Relaxed structures from a DFT study of these cases:
- MoOCl4 adsorbed on hydroxylated hexagonal La2O3(0001), with 10.0 OH per nm²
- the reaction MoOCl4 → MoOCl3* + Cl* on hydroxylated hexagonal La2O3(0001), with 10.0 OH per nm²
- the reaction O-H* + MoOCl4 → O-MoCl4(OH)* on hydroxylated hexagonal La2O3(0001), with 10.0 OH per nm²
- the reaction O-H* + MoOCl4 → O-MoOCl3* + HCl on hydroxylated hexagonal La2O3(0001), with 10.0 OH per nm²

They can include metastable forms and reference structures, such as a clean host or a free molecule. Learned potentials proposed many of the starting structures, and made any amorphous part.

A slab (Cl4H12La36MoO61), relaxed in r2SCAN+rVV10 with the first 45 atoms held:
114
Lattice="11.7859 0 0 -5.893 10.2069 0 0 0 32.5" pbc="T T F"
O 1.963 1.134 6
O 5.892 1.134 6
O 9.82 1.134 6
O -0.001 4.536 6
O 3.927 4.536 6
O 7.856 4.536 6
O -1.966 7.938 6
O 1.963 7.938 6
O 5.892 7.938 6
La -0.001 2.267 6.603
La 3.928 2.267 6.603
La 7.856 2.267 6.603
La -1.965 5.67 6.603
La 1.963 5.67 6.603
La 5.892 5.67 6.603
La -3.93 9.072 6.603
La -0.001 9.072 6.603
La 3.928 9.072 6.603
O 3.926 0 8.106
O 7.855 0 8.106
O 11.784 0 8.106
O 1.962 3.402 8.106
O 5.891 3.402 8.106
O 9.82 3.402 8.106
O -0.002 6.805 8.106
O 3.926 6.805 8.106
O 7.855 6.805 8.106
La 1.96 1.131 9.585
La 5.888 1.131 9.585
La 9.817 1.131 9.585
La -0.005 4.533 9.585
La 3.924 4.533 9.585
La 7.853 4.533 9.585
La -1.969 7.936 9.585
La 1.96 7.936 9.585
La 5.888 7.936 9.585
O -0.004 2.265 10.241
O 3.924 2.265 10.241
O 7.853 2.265 10.241
O -1.968 5.668 10.241
O 1.96 5.668 10.241
O 5.889 5.668 10.241
O -3.933 9.07 10.241
O -0.004 9.07 10.241
O 3.924 9.07 10.241
O 5.885 1.036 12.019
O 1.907 1.182 12.03
O 9.87 1.176 12.033
O 5.883 7.936 11.956
O 3.985 4.567 12.085
O 7.773 4.57 12.084
O -1.919 7.887 12.155
O 1.929 7.899 12.153
O 0.013 4.556 12.251
La 3.916 2.221 12.675
La 7.86 2.222 12.686
La -2.047 5.605 12.727
La 5.88 5.785 12.726
La -3.997 9.115 12.726
La -0.001 9.065 12.672
La -0.015 2.219 12.823
La 2.055 5.629 12.76
La 3.998 9.119 12.751
O 5.957 9.985 14.107
O 5.871 2.756 14.211
O 2.549 3.221 14.338
O 9.243 3.269 14.292
O -4.05 7.207 14.305
O 4.054 7.266 14.301
O 3.643 0.15 14.448
O 8.105 0.271 14.493
H 5.878 3.633 14.675
O -1.656 5.901 15.08
O 0.031 8.72 15.065
O 5.858 5.18 15.225
O 1.755 5.842 15.157
O -0.042 2.43 15.369
La 5.925 0.811 15.749
La 1.977 1.386 15.773
La 8.082 4.696 15.801
La 5.886 7.768 15.763
La -2.137 8.032 15.757
La 9.712 1.465 15.886
La 3.705 4.593 15.917
La 2.126 7.992 15.893
La -0.001 4.697 16.195
O 4.216 9.364 16.627
O 4.179 2.231 16.725
O 7.498 2.429 16.667
O -4.198 9.409 16.778
O 3.924 6.609 17.232
O 7.906 6.682 17.204
O -1.941 3.852 17.336
O 0.05 7.038 17.311
O 1.84 3.6 17.381
H 7.369 2.349 17.628
H 4.208 9.334 17.592
H 4.406 2.214 17.67
H -4.048 9.148 17.693
O -1.24 9.501 17.693
O 1.563 9.752 17.768
H -0.603 8.764 17.852
H 9.625 3.519 18.212
H -3.797 6.619 18.16
H 3.873 6.851 18.164
H 2.063 3.44 18.302
H 0.123 6.93 18.269
H -1.06 10.155 18.41
Cl 9.576 1.264 18.971
Cl 5.91 1.531 19.302
O 3.194 8.526 19.509
Mo 2.001 9.716 19.485
Cl 0.261 8.373 20.257
Cl 8.073 0.433 21.607

A slab (Cl4H12La36MoO61), relaxed in r2SCAN+rVV10 with the first 45 atoms held:
114
Lattice="11.7859 0 0 -5.893 10.2069 0 0 0 32.5" pbc="T T F"
O 1.963 1.134 6
O 5.892 1.134 6
O 9.82 1.134 6
O -0.001 4.536 6
O 3.927 4.536 6
O 7.856 4.536 6
O -1.966 7.938 6
O 1.963 7.938 6
O 5.892 7.938 6
La -0.001 2.267 6.603
La 3.928 2.267 6.603
La 7.856 2.267 6.603
La -1.965 5.67 6.603
La 1.963 5.67 6.603
La 5.892 5.67 6.603
La -3.93 9.072 6.603
La -0.001 9.072 6.603
La 3.928 9.072 6.603
O 3.926 0 8.106
O 7.855 0 8.106
O 11.784 0 8.106
O 1.962 3.402 8.106
O 5.891 3.402 8.106
O 9.82 3.402 8.106
O -0.002 6.805 8.106
O 3.926 6.805 8.106
O 7.855 6.805 8.106
La 1.96 1.131 9.585
La 5.888 1.131 9.585
La 9.817 1.131 9.585
La -0.005 4.533 9.585
La 3.924 4.533 9.585
La 7.853 4.533 9.585
La -1.969 7.936 9.585
La 1.96 7.936 9.585
La 5.888 7.936 9.585
O -0.004 2.265 10.241
O 3.924 2.265 10.241
O 7.853 2.265 10.241
O -1.968 5.668 10.241
O 1.96 5.668 10.241
O 5.889 5.668 10.241
O -3.933 9.07 10.241
O -0.004 9.07 10.241
O 3.924 9.07 10.241
O 5.889 1.047 12.013
O 1.903 1.161 12.018
O 9.877 1.17 12.027
O 5.889 7.946 11.956
O 3.979 4.564 12.097
O 7.785 4.563 12.078
O -1.922 7.89 12.119
O 1.937 7.903 12.127
O -0.009 4.569 12.249
La 3.907 2.211 12.685
La 7.854 2.215 12.695
La 5.889 5.789 12.742
La 0.004 9.068 12.668
La -0.001 2.242 12.788
La -2.074 5.637 12.76
La 2.048 5.635 12.753
La -3.967 9.086 12.752
La 3.983 9.106 12.752
O 5.858 2.774 14.215
O 6.001 9.931 14.189
O 2.485 3.184 14.31
O 9.205 3.232 14.325
O -4.062 7.133 14.262
O 4.062 7.23 14.274
O 3.611 0.173 14.407
O 8.157 0.232 14.392
H 5.883 3.647 14.682
O 0.013 8.669 14.99
O -1.698 5.824 15.135
O 1.731 5.798 15.13
O -0.103 2.374 15.249
O 5.862 5.179 15.253
La 1.945 1.315 15.741
La 5.878 0.771 15.791
La 5.906 7.738 15.771
La 9.651 1.382 15.88
La 3.687 4.579 15.869
La 8.064 4.679 15.862
La 2.09 7.991 15.901
La -2.015 7.998 15.955
La -0.001 4.627 16.167
O 4.171 2.275 16.724
O 7.433 2.456 16.727
O -4.112 9.311 16.735
O 4.262 9.34 16.668
O 3.906 6.582 17.232
O 7.892 6.602 17.295
O 0.056 6.875 17.263
O -1.904 3.604 17.363
O 1.859 3.578 17.351
O 1.628 9.885 17.371
O -1.196 9.674 17.539
H 3.946 9.282 17.579
H 4.013 2.216 17.672
H 7.551 2.212 17.652
H -4.124 9.112 17.678
O 0.005 1.218 17.848
H 0.936 9.731 18.028
H -0.015 7.248 18.147
H 3.929 6.705 18.185
H 7.853 6.71 18.249
H -1.821 10.065 18.157
H 1.944 3.437 18.299
H -2.014 3.537 18.317
Mo 0.098 0.955 19.488
Cl 2.428 1.001 19.793
Cl 6.154 8.852 19.758
Cl 9.648 0.742 20.02
Cl 0.059 3.035 20.478

A slab (Cl4H12La36MoO61), relaxed in r2SCAN+rVV10 with the first 45 atoms held:
114
Lattice="11.7859 0 0 -5.893 10.2069 0 0 0 32.5" pbc="T T F"
O 1.963 1.134 6
O 5.892 1.134 6
O 9.82 1.134 6
O -0.001 4.536 6
O 3.927 4.536 6
O 7.856 4.536 6
O -1.966 7.938 6
O 1.963 7.938 6
O 5.892 7.938 6
La -0.001 2.267 6.603
La 3.928 2.267 6.603
La 7.856 2.267 6.603
La -1.965 5.67 6.603
La 1.963 5.67 6.603
La 5.892 5.67 6.603
La -3.93 9.072 6.603
La -0.001 9.072 6.603
La 3.928 9.072 6.603
O 3.926 0 8.106
O 7.855 0 8.106
O 11.784 0 8.106
O 1.962 3.402 8.106
O 5.891 3.402 8.106
O 9.82 3.402 8.106
O -0.002 6.805 8.106
O 3.926 6.805 8.106
O 7.855 6.805 8.106
La 1.96 1.131 9.585
La 5.888 1.131 9.585
La 9.817 1.131 9.585
La -0.005 4.533 9.585
La 3.924 4.533 9.585
La 7.853 4.533 9.585
La -1.969 7.936 9.585
La 1.96 7.936 9.585
La 5.888 7.936 9.585
O -0.004 2.265 10.241
O 3.924 2.265 10.241
O 7.853 2.265 10.241
O -1.968 5.668 10.241
O 1.96 5.668 10.241
O 5.889 5.668 10.241
O -3.933 9.07 10.241
O -0.004 9.07 10.241
O 3.924 9.07 10.241
O 1.893 1.117 12.034
O 3.937 4.559 12.006
O 1.923 7.873 12.033
O 5.91 7.911 11.97
O -1.997 7.962 11.995
O 5.999 1.089 12.092
O 7.91 4.577 12.165
O 9.827 1.174 12.271
O -0.065 4.574 12.308
La 3.923 2.231 12.63
La 0.058 2.287 12.705
La 7.834 2.329 12.701
La -0.009 9.013 12.679
La -3.974 9.058 12.694
La 2.053 5.662 12.816
La 5.836 5.708 12.753
La 3.926 8.942 12.764
La -2.006 5.822 12.869
O 5.668 3.139 14.033
O 4.046 6.84 14.012
O 2.449 3.137 14.244
O 3.937 0.237 14.301
O -3.843 7.391 14.347
O -0.296 7.427 14.422
O 5.658 9.641 14.441
H 5.974 3.902 14.619
O 1.97 9.705 14.576
O -0.173 2.249 15.08
O 8.104 2.321 15.154
O -2.113 5.198 15.299
O 1.736 5.603 15.293
O 6.089 5.229 15.376
La 6.041 1.033 15.463
La 2.096 1.304 15.64
La 9.895 0.908 15.753
La 6.014 7.717 15.812
La 3.777 4.612 15.853
La -2.065 7.684 15.939
La 1.624 7.786 15.978
La -0.06 4.363 16.126
O 4.223 2.184 16.498
La 7.93 4.285 16.528
O -0.261 9.307 16.835
O -3.773 9.361 16.771
O 3.814 6.912 16.898
O 10.006 2.882 17.317
O 1.802 3.239 17.252
O -0.219 6.499 17.369
O 7.889 6.625 17.366
O 5.105 9.565 17.437
H 4.279 2.246 17.462
H -3.866 9.177 17.711
O 2.619 9.582 17.747
O 6.8 2.115 17.765
H -0.419 9.549 17.759
H 3.956 6.9 17.853
H 3.626 9.466 17.877
H 2.148 3.169 18.148
H 5.656 9.899 18.149
H 9.926 2.822 18.275
H 7.73 6.606 18.316
H -0.255 6.709 18.306
H 2.272 10.036 18.531
Cl 5.078 4.434 18.555
Cl 4.592 0.933 19.412
Mo 6.612 2.211 19.518
Cl 8.244 3.983 19.654
O 7.61 0.962 20.046
Cl 5.793 3.04 21.535

A slab (Cl4H12La36MoO61), relaxed in r2SCAN+rVV10 with the first 45 atoms held:
114
Lattice="11.7859 0 0 -5.893 10.2069 0 0 0 32.5" pbc="T T F"
O 1.963 1.134 6
O 5.892 1.134 6
O 9.82 1.134 6
O -0.001 4.536 6
O 3.927 4.536 6
O 7.856 4.536 6
O -1.966 7.938 6
O 1.963 7.938 6
O 5.892 7.938 6
La -0.001 2.267 6.603
La 3.928 2.267 6.603
La 7.856 2.267 6.603
La -1.965 5.67 6.603
La 1.963 5.67 6.603
La 5.892 5.67 6.603
La -3.93 9.072 6.603
La -0.001 9.072 6.603
La 3.928 9.072 6.603
O 3.926 0 8.106
O 7.855 0 8.106
O 11.784 0 8.106
O 1.962 3.402 8.106
O 5.891 3.402 8.106
O 9.82 3.402 8.106
O -0.002 6.805 8.106
O 3.926 6.805 8.106
O 7.855 6.805 8.106
La 1.96 1.131 9.585
La 5.888 1.131 9.585
La 9.817 1.131 9.585
La -0.005 4.533 9.585
La 3.924 4.533 9.585
La 7.853 4.533 9.585
La -1.969 7.936 9.585
La 1.96 7.936 9.585
La 5.888 7.936 9.585
O -0.004 2.265 10.241
O 3.924 2.265 10.241
O 7.853 2.265 10.241
O -1.968 5.668 10.241
O 1.96 5.668 10.241
O 5.889 5.668 10.241
O -3.933 9.07 10.241
O -0.004 9.07 10.241
O 3.924 9.07 10.241
O 5.876 1.044 12.012
O 1.895 1.167 12.038
O 9.888 1.171 12.03
O 5.89 7.941 11.963
O 3.974 4.574 12.099
O 7.779 4.569 12.082
O -1.905 7.892 12.122
O 1.937 7.899 12.139
O -0.009 4.554 12.248
La 3.9 2.222 12.684
La 7.861 2.212 12.685
La -2.066 5.636 12.733
La 5.889 5.786 12.723
La -3.956 9.089 12.749
La 0.011 9.077 12.67
La 3.986 9.115 12.747
La -0.013 2.237 12.815
La 2.03 5.624 12.75
O 5.867 2.765 14.196
O 6.038 9.881 14.204
O 2.458 3.225 14.307
O 9.214 3.24 14.319
O -4.023 7.144 14.274
O 8.14 0.231 14.386
O 4.029 7.329 14.359
O 3.634 0.191 14.458
H 5.852 3.639 14.663
O 0.011 8.709 15.037
O 1.704 5.838 15.132
O -1.662 5.856 15.097
O 5.813 5.197 15.189
O -0.118 2.332 15.348
La 1.927 1.355 15.747
La 5.929 7.818 15.741
La 5.867 0.819 15.773
La 8.038 4.712 15.769
La 9.58 1.403 15.922
La 3.663 4.63 15.874
La -1.993 7.939 15.941
La 2.093 8.012 15.88
La -0.018 4.608 16.157
O 4.155 2.311 16.671
O 7.366 2.555 16.674
O -3.928 9.377 16.859
O 4.614 9.557 16.868
O 7.829 6.597 17.212
O 3.881 6.703 17.222
O -0.025 6.898 17.249
O 1.779 10.042 17.234
O -1.941 3.637 17.351
O 1.836 3.625 17.358
H 4.075 2.234 17.631
H 7.36 2.397 17.625
H -2.306 9.966 17.576
H 4.191 9.334 17.703
H -4.207 9.233 17.771
O -1.359 9.836 17.798
H -3.832 6.789 18.147
H 3.898 6.696 18.183
H -0.026 7.133 18.184
H 1.552 10.026 18.169
H 2.021 3.333 18.255
H 9.619 3.674 18.285
Cl 2.606 1.12 19.412
Cl 5.927 1.717 19.569
Cl -2.576 8.02 19.858
Mo -1.295 10.005 19.892
Cl 0.638 8.728 20.026
O 4.286 0.078 21.504

A slab (Cl4H12La36MoO61), relaxed in r2SCAN+rVV10 with the first 45 atoms held:
114
Lattice="11.7859 0 0 -5.893 10.2069 0 0 0 32.5" pbc="T T F"
O 1.963 1.134 6
O 5.892 1.134 6
O 9.82 1.134 6
O -0.001 4.536 6
O 3.927 4.536 6
O 7.856 4.536 6
O -1.966 7.938 6
O 1.963 7.938 6
O 5.892 7.938 6
La -0.001 2.267 6.603
La 3.928 2.267 6.603
La 7.856 2.267 6.603
La -1.965 5.67 6.603
La 1.963 5.67 6.603
La 5.892 5.67 6.603
La -3.93 9.072 6.603
La -0.001 9.072 6.603
La 3.928 9.072 6.603
O 3.926 0 8.106
O 7.855 0 8.106
O 11.784 0 8.106
O 1.962 3.402 8.106
O 5.891 3.402 8.106
O 9.82 3.402 8.106
O -0.002 6.805 8.106
O 3.926 6.805 8.106
O 7.855 6.805 8.106
La 1.96 1.131 9.585
La 5.888 1.131 9.585
La 9.817 1.131 9.585
La -0.005 4.533 9.585
La 3.924 4.533 9.585
La 7.853 4.533 9.585
La -1.969 7.936 9.585
La 1.96 7.936 9.585
La 5.888 7.936 9.585
O -0.004 2.265 10.241
O 3.924 2.265 10.241
O 7.853 2.265 10.241
O -1.968 5.668 10.241
O 1.96 5.668 10.241
O 5.889 5.668 10.241
O -3.933 9.07 10.241
O -0.004 9.07 10.241
O 3.924 9.07 10.241
O 5.892 7.951 11.949
O 5.867 1.03 12.021
O 1.888 1.159 12.038
O 9.881 1.166 12.055
O 3.96 4.564 12.092
O 7.779 4.569 12.062
O 1.945 7.915 12.121
O -1.896 7.889 12.151
O 0.014 4.566 12.259
La 3.892 2.223 12.655
La 7.85 2.226 12.688
La -2.061 5.612 12.726
La 5.87 5.785 12.713
La -3.97 9.084 12.733
La 0.023 9.064 12.682
La -0.011 2.252 12.797
La 2.06 5.666 12.786
La 3.991 9.092 12.762
O 5.811 2.781 14.18
O 4.113 7.164 14.196
O 6.015 9.855 14.223
O 2.443 3.202 14.295
O 9.202 3.287 14.316
O -3.997 7.188 14.316
O 3.649 0.139 14.458
O 8.041 0.372 14.459
H 5.901 3.666 14.632
O -1.615 5.867 15.066
O 0.071 8.69 15.096
O 5.911 5.162 15.164
O 1.762 5.857 15.219
O -0.101 2.348 15.334
La 5.87 0.826 15.68
La 1.922 1.342 15.712
La 5.866 7.787 15.699
La 3.737 4.572 15.826
La 8.085 4.721 15.82
La -2.043 7.96 15.806
La 9.63 1.447 15.89
La 0.003 4.612 16.159
La 2.01 7.908 16.212
O 4.107 9.318 16.625
O 4.192 2.294 16.684
O 7.408 2.473 16.689
O 4.139 6.499 17.131
O -4.123 9.528 17.058
O -3.876 6.738 17.22
O 1.842 3.525 17.334
O -1.941 3.755 17.334
O -0.086 6.904 17.304
H 4.139 2.194 17.64
H 4.084 9.298 17.594
O -1.6 9.834 17.595
H -2.597 9.854 17.641
H 7.367 2.448 17.654
O 1.249 10 17.749
H -4.348 8.989 17.823
H 3.98 6.761 18.049
H 9.697 3.449 18.234
H 7.962 6.616 18.173
H 1.996 3.451 18.28
H -0.03 7.04 18.258
H -1.256 9.57 18.477
Cl 9.572 1.067 18.997
Cl 2.558 7.902 19.262
Mo 7.344 0.126 19.484
O 6.621 1.642 19.59
Cl -0.426 9.087 20.238
Cl 2.319 10.161 21.64

A slab (Cl4H12La36MoO61), relaxed in r2SCAN+rVV10 with the first 45 atoms held:
114
Lattice="11.7859 0 0 -5.893 10.2069 0 0 0 32.5" pbc="T T F"
O 1.963 1.134 6
O 5.892 1.134 6
O 9.82 1.134 6
O -0.001 4.536 6
O 3.927 4.536 6
O 7.856 4.536 6
O -1.966 7.938 6
O 1.963 7.938 6
O 5.892 7.938 6
La -0.001 2.267 6.603
La 3.928 2.267 6.603
La 7.856 2.267 6.603
La -1.965 5.67 6.603
La 1.963 5.67 6.603
La 5.892 5.67 6.603
La -3.93 9.072 6.603
La -0.001 9.072 6.603
La 3.928 9.072 6.603
O 3.926 0 8.106
O 7.855 0 8.106
O 11.784 0 8.106
O 1.962 3.402 8.106
O 5.891 3.402 8.106
O 9.82 3.402 8.106
O -0.002 6.805 8.106
O 3.926 6.805 8.106
O 7.855 6.805 8.106
La 1.96 1.131 9.585
La 5.888 1.131 9.585
La 9.817 1.131 9.585
La -0.005 4.533 9.585
La 3.924 4.533 9.585
La 7.853 4.533 9.585
La -1.969 7.936 9.585
La 1.96 7.936 9.585
La 5.888 7.936 9.585
O -0.004 2.265 10.241
O 3.924 2.265 10.241
O 7.853 2.265 10.241
O -1.968 5.668 10.241
O 1.96 5.668 10.241
O 5.889 5.668 10.241
O -3.933 9.07 10.241
O -0.004 9.07 10.241
O 3.924 9.07 10.241
O 5.905 1.051 12.024
O 9.891 1.132 12.047
O 4.019 4.558 12.029
O 5.911 7.964 11.985
O 1.857 1.163 12.077
O 7.823 4.564 12.117
O -1.974 7.921 12.109
O 1.882 7.876 12.138
O -0.025 4.567 12.232
La -0.021 9.073 12.649
La 3.914 2.233 12.693
La 7.884 2.217 12.66
La 2.088 5.603 12.746
La 5.879 5.781 12.75
La -3.956 9.093 12.737
La -0.033 2.297 12.778
La -2.056 5.659 12.772
La 3.928 9.033 12.763
O 5.961 2.84 14.178
O 4.004 6.988 14.191
O 9.34 3.098 14.321
O 2.642 3.351 14.325
O -4.066 7.289 14.289
O 8.107 0.063 14.448
O 3.689 0.345 14.4
O 5.426 9.734 14.533
H 5.896 3.699 14.676
O -0.106 8.647 14.984
O 1.568 5.86 15.07
O -1.788 5.748 15.154
O 0.13 2.315 15.271
O 5.947 5.195 15.292
La 5.871 0.821 15.644
La 9.888 1.254 15.689
La 5.95 7.742 15.783
La 1.92 7.94 15.791
La 2.171 1.463 15.936
La 8.094 4.472 15.909
La 3.704 4.756 15.853
La -2.088 7.923 16.019
La -0.025 4.574 16.179
O -4.128 9.319 16.631
O 7.612 2.154 16.695
O 4.406 2.495 16.687
O 3.847 6.976 17.109
O 7.956 6.484 17.229
O -0.034 6.857 17.237
O -1.827 3.434 17.339
O 1.958 3.818 17.324
O -1.205 9.755 17.463
H 7.777 2.059 17.642
H 4.219 2.33 17.625
H -4.107 9.466 17.591
O 1.223 9.533 17.672
H 0.18 9.543 17.818
O 4.776 10.122 17.769
H 3.848 6.968 18.074
H -1.771 10.2 18.121
H 9.809 3.154 18.249
H 2.082 3.362 18.17
H 7.822 6.646 18.167
H 0.058 7.099 18.163
H 1.629 10.027 18.404
Cl 2.459 1.193 18.874
Cl 6.097 7.947 19.419
Mo 4.629 9.777 19.467
Cl 8.68 1.171 19.668
O -0.309 0.571 20.395
Cl 3.073 8.291 20.366

A slab (H12La36O60), relaxed in r2SCAN+rVV10 with the first 45 atoms held:
108
Lattice="11.7859 0 0 -5.893 10.2069 0 0 0 32.5" pbc="T T F"
O 1.963 1.134 6
O 5.892 1.134 6
O 9.82 1.134 6
O -0.001 4.536 6
O 3.927 4.536 6
O 7.856 4.536 6
O -1.966 7.938 6
O 1.963 7.938 6
O 5.892 7.938 6
La -0.001 2.267 6.603
La 3.928 2.267 6.603
La 7.856 2.267 6.603
La -1.965 5.67 6.603
La 1.963 5.67 6.603
La 5.892 5.67 6.603
La -3.93 9.072 6.603
La -0.001 9.072 6.603
La 3.928 9.072 6.603
O 3.926 0 8.106
O 7.855 0 8.106
O 11.784 0 8.106
O 1.962 3.402 8.106
O 5.891 3.402 8.106
O 9.82 3.402 8.106
O -0.002 6.805 8.106
O 3.926 6.805 8.106
O 7.855 6.805 8.106
La 1.96 1.131 9.585
La 5.888 1.131 9.585
La 9.817 1.131 9.585
La -0.005 4.533 9.585
La 3.924 4.533 9.585
La 7.853 4.533 9.585
La -1.969 7.936 9.585
La 1.96 7.936 9.585
La 5.888 7.936 9.585
O -0.004 2.265 10.241
O 3.924 2.265 10.241
O 7.853 2.265 10.241
O -1.968 5.668 10.241
O 1.96 5.668 10.241
O 5.889 5.668 10.241
O -3.933 9.07 10.241
O -0.004 9.07 10.241
O 3.924 9.07 10.241
O 5.866 1.044 12.023
O 1.897 1.16 12.045
O 9.895 1.189 12.028
O 5.879 7.922 11.963
O 3.966 4.567 12.112
O 7.778 4.591 12.074
O -1.908 7.874 12.129
O 1.949 7.901 12.109
O 0.01 4.567 12.308
La 3.905 2.22 12.675
La 7.853 2.23 12.674
La 5.88 5.776 12.737
La -3.972 9.072 12.729
La 0.018 9.06 12.665
La -0.01 2.24 12.799
La -2.064 5.628 12.753
La 2.055 5.666 12.787
La 3.978 9.121 12.751
O 5.849 2.801 14.194
O 6.043 9.844 14.245
O 8.12 0.282 14.285
O 9.177 3.283 14.338
O -4.015 7.158 14.324
O 4.034 7.347 14.345
O 3.602 0.016 14.433
O 2.512 3.139 14.372
H 5.878 3.674 14.664
O 0.051 8.563 15.004
O -1.658 5.882 15.142
O 5.826 5.2 15.236
O 1.799 5.753 15.178
O -0.138 2.31 15.314
La 5.957 0.753 15.686
La 1.888 1.248 15.702
La 8.058 4.72 15.83
La 5.881 7.816 15.754
La -2.089 8.035 15.801
La 9.553 1.397 15.874
La 3.692 4.501 15.936
La 2.115 8.01 16.005
La 0.001 4.572 16.085
O 7.362 2.56 16.731
O 4.146 2.071 16.758
O 4.384 9.465 16.843
O -4.046 9.376 16.892
O 1.557 10.027 17.148
O 3.923 6.58 17.27
O 7.943 6.65 17.3
O 1.807 3.492 17.385
O -1.886 3.601 17.359
O 0.205 6.763 17.476
H 7.416 2.091 17.573
H 4.077 1.972 17.713
H 3.919 9.415 17.686
H -4.008 9 17.776
H 0.219 9.599 17.788
H -0.467 8.261 17.909
O -0.749 9.218 17.879
H 3.983 6.681 18.223
H 1.898 3.318 18.324
H 9.596 3.571 18.269
H -3.755 6.631 18.257
H 0.408 6.522 18.386

A slab (H12La36O60), relaxed in r2SCAN+rVV10 with the first 45 atoms held:
108
Lattice="11.7859 0 0 -5.893 10.2069 0 0 0 32.5" pbc="T T F"
O 1.963 1.134 6
O 5.892 1.134 6
O 9.82 1.134 6
O -0.001 4.536 6
O 3.927 4.536 6
O 7.856 4.536 6
O -1.966 7.938 6
O 1.963 7.938 6
O 5.892 7.938 6
La -0.001 2.267 6.603
La 3.928 2.267 6.603
La 7.856 2.267 6.603
La -1.965 5.67 6.603
La 1.963 5.67 6.603
La 5.892 5.67 6.603
La -3.93 9.072 6.603
La -0.001 9.072 6.603
La 3.928 9.072 6.603
O 3.926 0 8.106
O 7.855 0 8.106
O 11.784 0 8.106
O 1.962 3.402 8.106
O 5.891 3.402 8.106
O 9.82 3.402 8.106
O -0.002 6.805 8.106
O 3.926 6.805 8.106
O 7.855 6.805 8.106
La 1.96 1.131 9.585
La 5.888 1.131 9.585
La 9.817 1.131 9.585
La -0.005 4.533 9.585
La 3.924 4.533 9.585
La 7.853 4.533 9.585
La -1.969 7.936 9.585
La 1.96 7.936 9.585
La 5.888 7.936 9.585
O -0.004 2.265 10.241
O 3.924 2.265 10.241
O 7.853 2.265 10.241
O -1.968 5.668 10.241
O 1.96 5.668 10.241
O 5.889 5.668 10.241
O -3.933 9.07 10.241
O -0.004 9.07 10.241
O 3.924 9.07 10.241
O 5.852 1.05 12.006
O 1.907 1.167 12.032
O 9.907 1.201 12.015
O 5.86 7.916 11.973
O 3.96 4.562 12.128
O 7.781 4.594 12.079
O 1.937 7.876 12.115
O -1.892 7.876 12.161
O 0.012 4.565 12.293
La 3.908 2.204 12.707
La 7.848 2.209 12.688
La -2.058 5.631 12.741
La 5.893 5.767 12.714
La -3.974 9.083 12.722
La 0.044 9.091 12.691
La 3.944 9.146 12.735
La 0.004 2.231 12.796
La 2.041 5.648 12.785
O 8.103 0.259 14.143
O 6.022 9.882 14.229
O 5.871 2.727 14.266
O -4.05 7.173 14.305
O 2.571 3.1 14.434
O 9.119 3.228 14.409
O 3.965 7.465 14.445
O -2.404 10.182 14.448
H 5.84 3.635 14.666
O -1.691 5.845 15.127
O 0.034 8.655 15.061
O 5.773 5.19 15.186
O 1.764 5.712 15.204
O -0.097 2.396 15.268
La 5.855 7.82 15.695
La 1.846 1.208 15.765
La 8.014 4.686 15.834
La -2.1 8.018 15.756
La 6.06 0.781 15.86
La 9.613 1.32 15.871
La 3.672 4.47 15.983
La 2.063 7.97 16.021
La -0.042 4.563 16.122
O 4.12 2.104 16.782
O 7.283 2.637 16.9
O 2.08 10.094 16.903
O 5.396 9.936 17.02
O 7.799 6.742 17.183
O 3.977 6.729 17.252
O -3.396 9.587 17.325
O -1.913 3.564 17.375
O -0.042 7.04 17.432
O 1.78 3.583 17.465
H 4.058 1.955 17.732
H 7.544 2.27 17.75
H -0.507 8.743 17.936
H -4.16 9.347 17.857
H -1.868 9.631 17.941
O -0.873 9.658 17.861
H 5.047 9.818 17.911
H -3.895 6.901 18.125
H 4.06 6.774 18.208
H 9.598 3.5 18.293
H -0.001 6.746 18.348
H 1.882 3.316 18.38
